- α-cristobalite SiO2(101) with 4.9 single silanols per nm², band of the Si-O stretch of OH bonded to Si (mixed with the motion of the slab's own bonds; 3 modes per cell) at the reacting site after the step O-H* + HfI4 → O-HfI3* + HI, 1.6 nm² cell: r2SCAN+rVV10 (remark: such values missed their lab check in r2SCAN+rVV10; the product may have lower forms) lower end of the band's harmonic frequency range 931 cm⁻¹, highest harmonic frequency in the band 987 cm⁻¹, harmonic wavenumber ν̃ probed by a surface-normal electric field 949 cm⁻¹, ω_harm (E ∥ surface) 975 cm⁻¹
- (-111) facet of monoclinic HfO2 hydroxylated to 2.3 terminal and 2.3 bridging OH sites per nm², band of the Si-O stretch of O bonded to three Hf and Si (mixed with the bend of OH bonded to two Hf; 2 modes per cell) at the reacting site after the step O-H* + Si2Cl6 → O-Si(SiCl3)Cl2* + HCl (SiCl3 = trichlorosilyl), 1.3 nm² cell: r2SCAN+rVV10 (remark: such values missed their lab check in r2SCAN+rVV10; the product may have lower forms) lower end of the band's harmonic frequency range 666 cm⁻¹, highest harmonic frequency in the band 681 cm⁻¹
- otherwise H-terminated Si(110), band of the bend of SiH bonded to three Si (4 modes per cell) at the reacting site before the step Br* + H* → HBr(g) (at two bonded surface atoms (Ge-Br and Ge-H)), 1.3 nm² cell: r2SCAN+rVV10 lower end of the band's harmonic frequency range 609 cm⁻¹, highest harmonic frequency in the band 639 cm⁻¹
- hydroxyl-terminated hexagonal La2O3(0001) with a surface OH density of 10.0 nm⁻², band of the bend of OH bonded to three La (mixed with the bend of OH bonded to Hf and two La; the 2nd highest in wavenumber of 3 such; 2 modes per cell) at the reacting site after the step O-H* + HfCl4 → O-HfCl3* + HCl, 1.2 nm² cell: r2SCAN+rVV10 (remark: such values missed their lab check in r2SCAN+rVV10; one of several forms of this termination; the product may have lower forms) lower end of the band's harmonic frequency range 622 cm⁻¹, highest harmonic frequency in the band 637 cm⁻¹
- bare Ru(0001), band of the antisymmetric C-H stretch of CH3 bonded to three Ru (2 modes per cell) at the reacting site after the step InMe3 → InMe2* + Me*, 1.0 nm² cell: r2SCAN+rVV10 (remark: such values missed their lab check in r2SCAN+rVV10; the product may have lower forms) lower end of the band's harmonic frequency range 2825 cm⁻¹, highest harmonic frequency in the band 2855 cm⁻¹
- a-InGaZnO4 terminated by OH at an areal density of 6.9 nm⁻², band of the antisymmetric C-H stretch of CH3 bonded to N (the lower in wavenumber of 2 such; 2 modes per cell) at the reacting site before the step O-H* + O-SiMe2(NMe2)* → (O)2SiMe2* + HNMe2 (earlier: SiMe2(NMe2)2 binds at O-H and loses NMe2 as HNMe2), 1.2 nm² cell: r2SCAN+rVV10 (remark: such values missed their lab check in r2SCAN+rVV10; one small patch, and a learned potential made the glass) lower end of the band's harmonic frequency range 3023 cm⁻¹, highest harmonic frequency in the band 3031 cm⁻¹
- pristine Ir(111), band of the C-C stretch of CH bonded to two C and Ru (the higher in wavenumber of 2 such; 2 modes per cell) at the reacting site after the step RuCp2 → Ru(C5H5)* + C5H5*, 1.0 nm² cell: r2SCAN+rVV10 (remark: such values missed their lab check in r2SCAN+rVV10; the product may have lower forms) lower end of the band's harmonic frequency range 1371 cm⁻¹, highest harmonic frequency in the band 1375 cm⁻¹
- β-Si3N4(0001) with NH2 and NH coverages of 6.0 and 6.0 nm⁻², band of the antisymmetric N-H stretch of weakly hydrogen-bonded NH2 bonded to Hf and Si (2 modes per cell) at the reacting site after the step N-HfCl3* + N2H4 → N-HfCl2(NHNH2)* + HCl (earlier: HfCl4 binds at N-H and loses Cl as HCl), 1.5 nm² cell: r2SCAN+rVV10 (remark: such values missed their lab check in r2SCAN+rVV10; the product may have lower forms) lower end of the band's harmonic frequency range 3531 cm⁻¹, highest harmonic frequency in the band 3565 cm⁻¹
- hydroxylated α-Al2O3(1-102), with 4.1 terminal OH and 4.1 bridging OH per nm², band of the bend of OH bonded to three Al (the lower in wavenumber of 2 such; 4 modes per cell) at the reacting site before the step O-H* + HfCl4 → O-HfCl3* + HCl, 1.2 nm² cell: r2SCAN+rVV10 (remark: such values missed their lab check in r2SCAN+rVV10) lower end of the band's harmonic frequency range 1106 cm⁻¹, highest harmonic frequency in the band 1111 cm⁻¹